DFT results

We ran rVV10 on Po3SeS5 in #1 and found that its incompressibility is 31 GPa. We ran PBEsol on InGaAl2Sb2As2 in #8 and found that its incompressibility is 57 GPa. We ran PBEsol on AgCoIn2Bi2 in #22 and found that its incompressibility is 75 GPa. When ScGaAl2N4 in #10 is calculated with MACE-MPA-0+D3(BJ) (machine-learned potential), the incompressibility is 220 GPa. When MoNi2 in #191 is calculated with HISS, the incompressibility is 278 GPa. We ran PET-OMat-S (machine-learned potential) on HfNb2O4 in #141 (remark: doubtful: this method may have relaxed the cell to another structure than the given one) and found that its incompressibility is 186 GPa. We ran MACE-MPA-0 (machine-learned potential) on Nb3Ta2Mo4 in #164 and found that its incompressibility is 251 GPa. We ran PET-MAD-S 1.6 (machine-learned potential) on WNbC in #164 and found that its incompressibility is 264 GPa. When MoRh6Si in #123 is calculated with PET-OMAD-S (machine-learned potential), the incompressibility is 272 GPa. When Au2AgCu in Immm is calculated with SevenNet-0 (machine-learned potential), the incompressibility is 121 GPa. When Co2SbAsSe2 in P21 is calculated with PET-MAD-S 1.6 (machine-learned potential), the incompressibility is 117 GPa. We ran PET-OMat-S (machine-learned potential) on SrCoS2O8 in #12 and found that its incompressibility is 54 GPa. When In3ScO6 in #148 is calculated with MACE-MPA-0 (machine-learned potential), the incompressibility is 149 GPa. When TaTiSi in Cmcm is calculated with MACE-MPA-0 (machine-learned potential), the incompressibility is 171 GPa. When SrMgPd2Zn2 in #164 is calculated with PET-OMat-S (machine-learned potential), the incompressibility is 54 GPa. When Pb3CdSTe3 in #160 is calculated with LDA, the incompressibility is 55 GPa. We ran HSE12s on CaZnP in #12 and found that its incompressibility is 60 GPa. When YLuF2Cl4 in #5 is calculated with PET-MAD-S 1.6 (machine-learned potential), the incompressibility is 68 GPa. We ran PBEsol on Ag2SnS2Te in #36 and found that its incompressibility is 53 GPa. We ran PBEsol on Cs2Li2MgZnS4 in #21 and found that its incompressibility is 31 GPa. We ran MACE-MPA-0 (machine-learned potential) on Ba2ScAgO4 in #123 and found that its incompressibility is 81 GPa. We ran PBEsol on ZrRu4Al3 in #123 and found that its incompressibility is 212 GPa. We ran PET-MAD-S 1.6 (machine-learned potential) on ZnSnAsSb in Cc and found that its incompressibility is 51 GPa. We ran PET-OMAD-S (machine-learned potential) on ZrNb2Mo3 in #123 and found that its incompressibility is 174 GPa.